Relaxed structures from a DFT study of a Ga vacancy near the interface of SiO2 on the polar faces of GaN

They can include metastable forms and reference structures, such as a clean host or a free molecule. Learned potentials proposed many of the starting structures, and made any amorphous part.

A periodic cell (Ga157H12N150O146Si66, charge -2, net moment 1 μB), relaxed in HSE06:
531
Lattice="11.0371 11.4701 0 -11.9201 11.4701 0 0.483 -0.349 25.1699" pbc="T T T"
N -9.178 8.866 0.45
N 2.287 8.862 0.408
N -3.023 7.222 0.516
N -3.454 18.692 0.493
N -6.887 11.133 0.624
N 4.602 11.15 0.572
N -2.097 4.201 0.707
N 3.214 5.751 0.691
N 0.119 6.495 0.722
N -6.07 8.028 0.705
N 5.41 8.036 0.672
N -2.542 15.669 0.698
N -5.666 16.369 0.719
N 2.78 17.217 0.728
N -0.326 17.967 0.732
N -0.771 9.578 0.838
N 7.715 10.392 0.812
N 5.804 16.365 0.755
N -1.217 21.052 0.839
N -1.165 1.205 0.915
N 1.015 3.485 0.862
N -3.763 10.369 0.859
N -10.029 11.947 0.859
N 1.453 11.939 0.854
N -1.609 12.674 0.923
N -4.728 13.416 0.917
N 6.756 13.414 0.903
N 0.566 14.951 0.864
N -7.805 14.215 0.982
N 3.667 14.204 0.975
Ga 4.077 9.365 1.13
Ga -7.412 9.368 1.235
Ga -3.465 5.446 1.272
Ga 1.892 7.068 1.267
Ga -1.22 7.748 1.264
Ga -4.282 8.564 1.339
Ga -10.461 10.106 1.332
Ga 1.033 10.094 1.327
Ga -3.916 16.933 1.27
Ga 1.431 18.547 1.28
Ga -1.685 19.223 1.285
Ga -2.501 2.445 1.446
Ga -0.35 4.752 1.372
Ga 4.997 6.23 1.418
Ga 7.191 8.57 1.377
Ga -5.165 11.609 1.406
Ga 6.321 11.593 1.39
Ga -8.202 12.383 1.372
Ga 3.286 12.36 1.361
Ga -2.949 13.926 1.45
Ga 2.319 15.477 1.446
Ga -0.807 16.225 1.374
Ga 4.554 17.686 1.383
Ga 0.562 1.722 1.513
Ga 2.774 4.029 1.46
Ga -2.026 10.904 1.506
Ga 9.434 10.899 1.512
Ga 0.124 13.183 1.51
Ga 5.437 14.666 1.534
Ga -6.039 14.703 1.552
N 3.874 9.531 3.077
N 1.886 7.047 3.246
N 7.342 8.598 3.216
N -7.389 9.328 3.231
N -0.342 4.733 3.327
N -3.424 5.507 3.261
N 4.938 6.131 3.259
N -6.491 6.265 3.321
N -1.233 7.782 3.251
N -4.291 8.543 3.288
N -10.456 10.08 3.289
N 1.008 10.075 3.287
N 6.317 11.606 3.345
N -8.244 12.372 3.345
N 3.24 12.373 3.34
N -0.772 16.196 3.329
N -3.858 16.971 3.251
N 1.467 18.523 3.258
N -1.638 19.239 3.26
N 0.579 1.688 3.429
N -2.528 2.454 3.396
N 2.736 3.972 3.384
N -2.066 10.854 3.427
N 9.431 10.881 3.428
N -5.168 11.593 3.359
N 0.145 13.151 3.428
N -2.964 13.916 3.399
N 5.427 14.672 3.445
N 2.325 15.457 3.377
N -6.039 14.655 3.457
Ga 3.263 5.79 3.944
Ga 0.124 6.526 3.907
Ga -2.973 7.268 3.941
Ga -6.069 8.06 3.927
Ga -9.137 8.826 3.933
Ga 2.325 8.786 3.95
Ga -0.322 17.999 3.91
Ga -3.465 18.767 3.92
Ga -1.197 21.013 3.94
Ga -1.19 1.179 4.03
Ga 0.997 3.481 4.004
Ga -2.106 4.25 3.967
Ga -5.163 5.005 3.983
Ga -0.744 9.546 3.951
Ga -3.846 10.323 3.978
Ga 7.627 10.272 3.961
Ga -6.939 11.095 3.965
Ga 4.579 11.099 3.982
Ga 1.475 11.848 3.968
Ga -10.013 11.859 3.967
Ga -1.633 12.652 4.028
Ga -4.731 13.385 4.016
Ga 6.754 13.372 4.012
Ga -7.833 14.181 3.999
Ga 3.642 14.16 4.006
Ga 0.553 14.952 4
Ga -2.562 15.734 3.964
Ga -5.64 16.536 3.969
Ga 2.775 17.25 3.952
N 0.99 3.464 5.939
N -2.111 4.25 5.919
N -5.175 5.006 5.931
N 3.218 5.758 5.901
N 0.123 6.526 5.883
N -2.976 7.279 5.905
N -6.054 8.053 5.901
N -9.128 8.83 5.897
N 2.343 8.83 5.897
N -0.737 9.559 5.904
N -3.845 10.323 5.933
N 7.641 10.332 5.929
N -6.934 11.091 5.931
N 4.543 11.096 5.93
N -10.026 11.855 5.924
N 1.453 11.853 5.922
N 6.731 13.389 5.95
N 0.556 14.934 5.933
N -2.55 15.718 5.919
N -5.615 16.471 5.931
N 2.788 17.237 5.899
N -0.308 17.992 5.886
N -3.409 18.748 5.901
N -1.173 21.029 5.902
N -1.634 12.635 5.976
N 9.844 12.641 5.98
N -4.743 13.383 5.955
N -7.844 14.166 5.958
N 3.634 14.168 5.956
N 5.419 8.055 6.121
Ga 2.752 4.005 6.549
Ga -0.331 4.735 6.529
Ga 4.99 6.305 6.543
Ga 1.919 7.034 6.503
Ga -1.206 7.791 6.535
Ga 7.155 8.538 6.537
Ga -2.065 10.822 6.544
Ga 9.405 10.817 6.535
Ga -8.27 12.373 6.549
Ga -2.983 13.931 6.534
Ga 8.497 13.923 6.535
Ga -6.061 14.704 6.544
Ga -0.779 16.206 6.526
Ga 1.461 18.51 6.503
Ga -1.663 19.261 6.525
Ga 0.592 1.676 6.564
Ga -3.426 5.511 6.59
Ga -4.291 8.549 6.569
Ga -7.369 9.315 6.57
Ga 4.135 9.288 6.568
Ga 1.018 10.078 6.568
Ga -5.165 11.604 6.566
Ga 6.321 11.586 6.562
Ga 3.213 12.36 6.551
Ga 0.153 13.143 6.561
Ga 5.418 14.685 6.552
Ga 2.307 15.467 6.552
Ga -3.88 16.995 6.579
Ga 4.541 17.744 6.569
Ga 0.567 21.553 6.564
N 1.923 7.043 8.438
N 1.489 18.513 8.434
N 0.606 1.666 8.525
N 2.712 4.005 8.499
N -0.343 4.715 8.477
N -1.22 7.796 8.493
N -4.282 8.553 8.537
N 1.006 10.091 8.548
N -2.048 10.809 8.496
N 9.438 10.814 8.495
N -5.156 11.603 8.526
N 6.323 11.609 8.526
N -8.278 12.369 8.506
N 3.198 12.377 8.506
N 0.164 13.136 8.522
N -2.998 13.922 8.466
N 8.478 13.925 8.466
N -6.074 14.69 8.503
N 5.401 14.699 8.503
N 2.276 15.482 8.495
N -0.779 16.183 8.475
N 4.547 17.741 8.535
N -1.651 19.265 8.491
N 0.575 21.56 8.546
N -3.449 5.508 8.557
N 4.979 6.238 8.56
N 7.227 8.564 8.559
N -7.351 9.312 8.551
N 4.1 9.336 8.596
N -3.887 16.977 8.559
Ga 0.16 6.518 8.996
Ga -1.654 12.643 9.006
Ga 9.826 12.639 9.005
Ga -0.285 17.99 8.992
Ga -2.108 4.218 9.123
Ga 5.465 8.018 9.122
Ga 2.324 8.793 9.14
Ga -6.934 11.133 9.114
Ga 4.546 11.136 9.119
Ga -4.757 13.418 9.12
Ga 6.722 13.413 9.122
Ga -7.869 14.201 9.051
Ga 3.606 14.198 9.053
Ga -2.553 15.694 9.119
Ga 1.888 20.265 9.131
Ga 0.977 3.459 9.174
Ga 3.218 5.767 9.176
Ga -2.968 7.281 9.194
Ga -6.018 8.023 9.198
Ga -0.734 9.542 9.198
Ga -3.807 10.339 9.161
Ga 7.676 10.334 9.161
Ga -10.014 11.863 9.212
Ga 1.465 11.86 9.213
Ga 0.533 14.93 9.173
Ga -5.659 16.453 9.234
Ga 5.822 16.452 9.234
Ga 2.772 17.242 9.17
Ga -3.41 18.755 9.192
Ga -1.176 21.012 9.189
N 0.215 6.517 10.865
N -1.686 12.651 10.887
N 9.792 12.654 10.886
N -7.933 14.227 10.941
N 3.544 14.227 10.941
N -0.22 17.988 10.863
N -2.127 4.204 11.065
N 3.217 5.76 11.11
N 2.361 8.794 11.094
N -3.739 10.366 11.112
N 7.742 10.375 11.117
N -6.946 11.148 11.101
N 4.535 11.154 11.109
N -4.795 13.422 11.074
N 6.683 13.427 11.074
N -2.564 15.672 11.063
N 2.785 17.234 11.096
N 1.93 20.269 11.082
N 0.894 3.428 11.202
N -2.973 7.268 11.177
N -5.996 8.049 11.223
N 5.488 8.042 11.204
N -0.69 9.484 11.243
N 0.457 14.898 11.198
N -3.406 18.735 11.186
N -1.127 20.957 11.239
N -9.992 11.873 11.278
N 1.486 11.871 11.279
N -5.701 16.419 11.262
N 5.773 16.425 11.252
Ga 4.133 9.327 11.405
Ga -7.353 9.339 11.45
Ga -0.378 4.839 11.593
Ga -0.819 16.309 11.592
Ga -1.573 19.07 11.647
Ga 0.436 1.576 11.677
Ga -1.132 7.597 11.652
Ga -1.94 10.905 11.666
Ga 9.537 10.905 11.663
Ga -5.124 11.629 11.687
Ga 6.355 11.628 11.69
Ga -8.177 12.516 11.714
Ga 3.304 12.511 11.714
Ga -0.003 13.045 11.672
Ga -2.999 13.884 11.652
Ga 8.479 13.881 11.652
Ga -6.2 14.59 11.71
Ga 5.277 14.586 11.71
Ga 2.714 3.995 11.783
Ga -3.46 5.446 11.765
Ga 1.889 6.997 11.781
Ga 2.273 15.466 11.777
Ga -3.901 16.917 11.766
Ga 1.45 18.469 11.77
Ga 4.914 6.275 11.939
Ga -4.21 8.62 11.877
Ga 7.26 8.619 11.864
Ga 1.096 10.027 11.917
Ga 0.651 21.502 11.907
Ga 4.469 17.736 11.95
O -0.853 6.03 13.056
O -1.275 17.489 13.06
O -0.974 11.784 13.177
O 10.514 11.792 13.175
O -7.045 13.523 13.203
O 4.435 13.534 13.202
H 2.706 3.903 13.313
H 1.653 6.935 13.294
H 2.276 15.404 13.308
H 1.243 18.411 13.286
O -5.277 11.319 13.431
O 6.216 11.353 13.442
O -2.969 13.466 13.419
O 8.518 13.475 13.42
O -3.296 5.301 13.558
O -3.723 16.758 13.558
O -4.084 8.954 13.671
O 7.386 8.966 13.661
O -9.996 9.76 13.654
O 1.463 9.769 13.67
O 4.778 6.381 13.776
O 4.339 17.848 13.781
Si -1.877 5.574 14.239
Si -2.098 12.396 14.238
Si 9.387 12.4 14.237
Si -2.307 17.036 14.238
Si -4.412 10.371 14.388
Si 7.07 10.381 14.384
O -2.992 11.132 14.743
O 8.497 11.133 14.741
Si -6.971 13.89 14.803
Si 4.509 13.893 14.802
O 3.145 8.067 14.934
Si -9.101 9.484 14.945
Si 2.374 9.485 14.949
O -5.866 15.094 14.887
O 5.612 15.099 14.891
O 2.712 19.537 14.936
O -1.346 4.255 14.984
O -7.939 10.626 14.976
O 3.537 10.627 14.978
O -1.78 15.719 14.988
Si 3.924 6.664 15.111
Si 3.479 18.129 15.116
O 2.811 5.477 15.315
O -1.869 6.822 15.273
O -8.417 14.379 15.335
O 3.061 14.383 15.326
O 2.361 16.948 15.312
O -2.303 18.287 15.27
O -0.892 1.678 15.454
O -1.336 13.142 15.455
O 0.974 3.498 15.685
O -5.378 10.246 15.698
O 6.103 10.254 15.696
O -6.509 12.662 15.736
O 4.965 12.667 15.737
O 0.535 14.957 15.697
Si -0.591 3.198 15.934
Si 2.486 4.019 15.924
Si -1.032 14.66 15.939
Si 2.043 15.487 15.923
O -4.113 5.824 16.041
Si -6.744 11.074 15.976
Si 4.735 11.076 15.975
O -4.554 17.296 16.033
Si -5.145 15.771 16.169
Si 6.334 15.768 16.176
O 1.515 9.558 16.304
O 1.071 21.029 16.294
Si -2.966 6.928 16.44
Si -3.404 18.398 16.433
O -6.699 6.751 16.532
O 4.783 6.761 16.529
O -3.303 8.502 16.672
O 8.184 8.504 16.66
O -4.019 14.756 16.712
O 7.462 14.753 16.714
O -0.997 9.851 16.856
O -1.433 21.331 16.854
O -6.294 15.898 17.309
O 5.188 15.893 17.318
O -1.13 3.327 17.474
O 2.615 4.113 17.509
Si -2.472 9.636 17.494
Si 0.476 9.578 17.507
Si 9.009 9.638 17.485
O -7.229 10.793 17.492
O 4.249 10.8 17.491
O -1.574 14.788 17.478
O 2.19 15.585 17.506
Si 0.039 21.053 17.504
O -3.382 10.958 17.689
O 8.097 10.959 17.682
Si 5.269 5.921 17.849
O -2.366 6.449 17.862
Si 4.829 17.386 17.854
O -2.809 17.919 17.857
Si -2.658 3.187 18.052
Si -3.104 14.659 18.053
O 0.512 8.156 18.302
O 0.078 19.632 18.3
O -10.577 10.789 18.517
O 0.883 10.789 18.52
O -4.877 6.413 18.685
O 6.601 6.415 18.682
O -3.361 13.276 18.828
O 8.126 13.275 18.828
Si 2.745 4.855 18.916
O 4.061 5.807 18.91
Si 2.305 16.327 18.914
O 3.624 17.275 18.919
O -2.111 9.191 19.013
O 9.368 9.19 19.003
Si -7.045 11.278 19.024
Si 4.436 11.279 19.025
Si -3.918 11.773 18.999
Si 7.564 11.772 18.994
O -3.116 4.348 19.095
Si -3.343 5.955 19.06
O -3.56 15.821 19.093
Si -3.785 17.429 19.058
O 1.456 5.79 19.203
O -5.504 11.726 19.161
O 5.977 11.733 19.157
O 1.018 17.264 19.188
O -7.93 12.615 19.268
O 3.549 12.614 19.279
Si 0.983 7.287 19.592
Si 0.546 18.759 19.588
O 2.905 3.639 19.945
O 2.453 15.111 19.943
O -7.463 10.038 20.005
O 4.02 10.034 20
Si -10.729 11.32 20.048
Si 0.745 11.322 20.05
O 2.262 8.036 20.226
O 1.828 19.501 20.228
O 1.652 1.384 20.273
O -3.331 11.071 20.341
O 8.149 11.067 20.334
O 1.203 12.858 20.27
Si -8.789 13.554 20.282
Si 2.682 13.557 20.283
O -2.881 6.617 20.446
Si -2.049 10.098 20.361
Si 9.434 10.097 20.351
O -3.316 18.091 20.441
O -0.79 11.098 20.476
O 10.689 11.104 20.456
O -0.257 7.122 20.642
O -0.689 18.587 20.638
Si -8.617 9.358 20.94
Si 2.863 9.361 20.935
O -9.814 10.438 21.034
O 1.672 10.448 21.029
Si -1.715 7.356 21.297
Si -2.148 18.824 21.295
O -1.996 8.943 21.47
O -2.417 20.414 21.458
O -7.955 13.643 21.654
O 3.512 13.663 21.658
O 4.902 11.524 22.334
O -6.58 11.509 22.362
O -8.241 8.914 22.457
O 3.225 8.92 22.454
O -1.844 6.758 22.816
Si -7.088 12.955 22.815
Si 4.382 12.956 22.806
O -2.265 18.23 22.812
O -5.756 8.972 23.433
O 5.721 8.969 23.4
O 4.927 4.485 23.483
O -0.426 4.623 23.547
O 2.34 5.069 23.526
O 1.104 7.66 23.503
O 4.49 15.978 23.506
O -0.857 16.079 23.545
O 0.694 19.124 23.525
O -1.673 2.251 23.616
O -3.115 4.418 23.645
O 6.991 6.582 23.644
O -5.878 13.722 23.564
O -2.113 13.711 23.613
O 5.589 13.73 23.563
O -3.552 15.866 23.601
O 1.894 16.529 23.571
O 1.126 1.186 23.743
O -4.508 6.58 23.668
O 4.291 6.92 23.783
O -3.157 8.649 23.837
Si 2.278 8.704 23.778
O 8.334 8.66 23.797
Ga -5.878 10.713 23.81
O -1.571 10.662 23.847
Ga 5.628 10.713 23.765
O 9.922 10.669 23.815
O -4.132 11.227 23.819
O 7.367 11.237 23.753
O 0.68 12.66 23.753
O 3.832 18.4 23.824
Si 1.861 20.174 23.793
Ga 0.782 5.904 23.937
O -9.794 10.213 23.873
O 1.654 10.215 23.859
O 3.248 12.526 23.945
Si -3.383 18.55 23.947
Si -2.955 7.064 23.951
O -8.225 12.533 23.957
Si -2.127 15.25 24.046
Ga -5.313 15.493 23.972
Ga 6.162 15.484 23.978
Ga 0.325 17.376 23.952
Ga -0.618 0.903 24.119
Si -1.681 3.784 24.056
Si 3.788 5.395 24.08
Si -5.744 7.572 24.11
Si 5.749 7.567 24.085
Ga -1.064 12.372 24.125
Si 3.339 16.868 24.105
Si 8.454 10.188 24.234
Si -3.035 10.178 24.265
Si -9.598 11.76 24.276
Si 1.875 11.754 24.269
H 1.511 3.079 25.011
H -0.347 9.35 24.993
H 7.213 13.029 25.049
H 1.057 14.546 25.013
H -0.796 20.821 24.995
H -4.277 13.04 25.064
H -7.24 13.89 25.139
H 4.225 13.869 25.131
